{"compound": "ordered Mg0.2Cd0.4Hg0.4Te", "space_group": "Imm2", "method": "DFT-PBEsol", "remark": "doubtful: the gap is so narrow that the bands may be inverted", "hole mass (harmonic mean over directions) [m_e]": 0.085}
{"compound": "V3TaB4", "space_group": "Pm", "method": "DFT (LDA)", "density of states within about 0.4 eV of the Fermi level [states/eV per atom]": 0.317}